Calculated properties

formula; space group; case; method; remark; defect formation enthalpy ΔH_f [eV]
ordered Zr0.5Ti0.5GeO4; Cm; neutral V_O (site 2 of 8), 36-atom supercell, referenced to the pure elements; vdW-DF-cx; doubtful: it includes the strain energy of another functional's geometry; 3.52
ZrCo4Au; F-43m; neutral V_Zr, 24-atom supercell, referenced to the pure elements; WC; doubtful: it includes the strain energy of another functional's geometry; 5.35
ordered Ga0.25Al0.75P0.75As0.25; Pm; neutral Al_P (next to 3 Al and 1 Ga), 32-atom supercell, referenced to the pure elements; DFT (r2SCAN); -; 4.11
PdNi5Se8; I-4m2; neutral Pd-on-Ni antisite (6-fold site), 28-atom cell, from the pure elements; MACE-MPA-0 (machine-learned potential); -; 0.14
Y3NbRu4; P4/mmm; neutral Ru_Nb, 32-atom supercell, referenced to the pure elements; DFT-PBEsol; -; 2.44
NbWIr6; P-6m2; neutral Ir vacancy (site 1 of 2), 24-atom cell, from the pure elements; SG4; doubtful: it includes the strain energy of another functional's geometry; 3.28
MgY2ScC; P4/mmm; neutral Mg-on-Sc antisite, 40-atom cell, from the pure elements; DFT-PBEsol; -; 0.80
Ni3N; P6322; neutral N interstitial, 24-atom cell, N-rich; DFT (LDA); doubtful: it includes the strain energy of another functional's geometry; 0.59
ordered In0.125Ga0.875P0.625As0.375; Pm; neutral V_Ga (site 6 of 7), 32-atom supercell, referenced to the pure elements; DFT (r2SCAN); -; 4.48
In3N2As; Cm; neutral In vacancy (site 4 of 6), 36-atom cell, from the pure elements; DFT (r2SCAN); -; 5.05
Zr6MnSi2; P31m; neutral Mn_i, 27-atom supercell, referenced to the pure elements; SCAN+rVV10; doubtful: it includes the strain energy of another functional's geometry; 1.64
La2Ag3CuSn4; P-4m2; neutral V_Sn (site 3 of 3), 30-atom supercell, referenced to the pure elements; DFT (r2SCAN); doubtful: it includes the strain energy of another functional's geometry; 1.05
BiRhBr6; -; neutral Bi vacancy in a sheet, 32-atom cell, from the pure elements; vdW-DF2; doubtful: it includes the strain energy of another functional's geometry; 3.90
ordered RuCl2.5I0.5; Amm2; neutral V_Ru, 32-atom supercell, referenced to the pure elements; DFT (LDA); doubtful: it includes the strain energy of another functional's geometry; 1.77
TiPdIn; P6_3/mmc; neutral Pd_Ti, 36-atom supercell, referenced to the pure elements; DFT-PBEsol; -; -0.05
HfZr2Pd4As4; P1; neutral V_Zr (5-fold site), 33-atom supercell, referenced to the pure elements; DFT-PBEsol; -; 3.45